1. barium silver gallium telluride BaAg₂GaTe₄ in I4̄2m: r2SCAN+rVV10 E_f -0.67 eV atom⁻¹
2. europium americium zirconium oxide EuAmZr₂O₇ in Imma: r2SCAN E_f -3.54 eV atom⁻¹